Calculated properties

cupric oxide (#129) by LDA => density of electronic states g(E) within roughly 0.4 eV on either side of the Fermi level 0.485 states/eV per atom, highest Γ-point phonon frequency of the simulation cell 611.2 cm-1
TaW2Mo (#15) by r2SCAN => density of electronic states g(E) within roughly 0.4 eV on either side of the Fermi level 0.408 states/eV per atom, total energy with respect to the C2/m configuration with 44% unlike-atom pairs 0.049 meV atom⁻¹
CuFeNi6 (#65) by PBE => density of electronic states g(E) within roughly 0.4 eV on either side of the Fermi level 0.991 states/eV per atom, spin polarization near E_F -51.17 %, largest local magnetic moment (spin contribution) 2.763 μ_B
Ti5Nb5Ge6 (#38), under uniaxial strain of +1.2% in the [100] direction by PBE => density of electronic states g(E) within roughly 0.4 eV on either side of the Fermi level 0.728 states/eV per atom
Ti3W2Al11 (P4mm), -2.4% uniaxial strain along [110], other dimensions held by PBEsol => density of electronic states g(E) within roughly 0.4 eV on either side of the Fermi level 0.393 states/eV per atom, strain-induced change in total energy 8.878 meV atom⁻¹, longitudinal stress in uniaxial tension (+) or compression (−) -7.984 GPa
TiTaSi4 (#11), ordered P21/m structure with 67% unlike-atom pairs by vdW-DF-C09 => density of electronic states g(E) within roughly 0.4 eV on either side of the Fermi level 0.396 states/eV per atom
NbW2ReSe8 (#156) by r2SCAN => density of electronic states g(E) within roughly 0.4 eV on either side of the Fermi level 0.290 states/eV per atom, spin polarization near E_F 38.59 %, largest local magnetic moment (spin contribution) 0.698 μ_B
Hf5N5O2 (#12), -1.5% uniaxial deformation along [010], cell otherwise fixed by PBEsol => density of electronic states g(E) within roughly 0.4 eV on either side of the Fermi level 0.113 states/eV per atom, strain-induced change in total energy 4.890 meV atom⁻¹, longitudinal stress in uniaxial tension (+) or compression (−) -9.078 GPa
cobalt orthosilicate (#227), under biaxial strain of +3% in the (001) plane by PBE (remark: doubtful: the average over energy may be far from the value at the Fermi level itself, and can even change the other way) => density of electronic states g(E) within roughly 0.4 eV on either side of the Fermi level 0.595 states/eV per atom
Fe2Co6NiSi3 (I4/mmm), +2% uniaxial strain along [100] by PBE => density of electronic states g(E) within roughly 0.4 eV on either side of the Fermi level 0.833 states/eV per atom, spin polarization near E_F -42.98 %, largest local magnetic moment (spin contribution) 2.731 μ_B
RuCoNi2Si8 (#10) by RPBE => density of electronic states g(E) within roughly 0.4 eV on either side of the Fermi level 0.289 states/eV per atom
Hf3AlC2 (#194), same cell size and shape as Ta3AlC2 by r2SCAN => density of electronic states g(E) within roughly 0.4 eV on either side of the Fermi level 0.238 states/eV per atom
TlTi5S8 (#12), under biaxial strain of -1.2% in the (001) plane by r2SCAN => density of electronic states g(E) within roughly 0.4 eV on either side of the Fermi level 0.581 states/eV per atom, strain-induced change in total energy 2.467 meV atom⁻¹, direction-averaged in-plane stress σ_ip (positive for tension) -1.605 GPa
TiMoTe4 (C2/m), +1% uniaxial strain along [010] by LDA => density of electronic states g(E) within roughly 0.4 eV on either side of the Fermi level 0.724 states/eV per atom
AlB2N3 (#187) by r2SCAN+D4 => density of electronic states g(E) within roughly 0.4 eV on either side of the Fermi level 0.069 states/eV per atom
HfZr2Ti3N6 (#8), biaxially strained by +3% in the (001) plane, cell otherwise fixed by optB88-vdW => density of electronic states g(E) within roughly 0.4 eV on either side of the Fermi level 0.420 states/eV per atom
Ga2B4N3P3 (#8) by PBEsol => density of electronic states g(E) within roughly 0.4 eV on either side of the Fermi level 0.090 states/eV per atom
Ti2NbVO8 (#35), under 12 GPa pressure by r2SCAN => density of electronic states g(E) within roughly 0.4 eV on either side of the Fermi level 0.263 states/eV per atom, spin polarization near E_F 72.28 %, largest local magnetic moment (spin contribution) 1.562 μ_B
Ag2CuAl (#8), ordered Cm structure with 100% unlike-atom pairs by TPSS => density of electronic states g(E) within roughly 0.4 eV on either side of the Fermi level 0.271 states/eV per atom
tantalum monosulfide (#62) by MS2 => density of electronic states g(E) within roughly 0.4 eV on either side of the Fermi level 0.555 states/eV per atom
Sc5Y2N7 (#12), same cell size and shape as Sc5In2N7 by PBEsol => density of electronic states g(E) within roughly 0.4 eV on either side of the Fermi level 0.044 states/eV per atom
B2 AuZn (Pm-3m) by PBEsol => density of electronic states g(E) within roughly 0.4 eV on either side of the Fermi level 0.232 states/eV per atom
Zr3VO8 (#221), under 8 GPa pressure by PBEsol => density of electronic states g(E) within roughly 0.4 eV on either side of the Fermi level 0.210 states/eV per atom, spin polarization near E_F 99.88 %, largest local magnetic moment (spin contribution) 0.901 μ_B
Sc2TeSe (P3m1), -0.75% uniaxial strain along [1-100] by PBE+D3(BJ) => density of electronic states g(E) within roughly 0.4 eV on either side of the Fermi level 0.592 states/eV per atom, strain-induced change in total energy 0.347 meV atom⁻¹, longitudinal stress in uniaxial tension (+) or compression (−) -0.579 GPa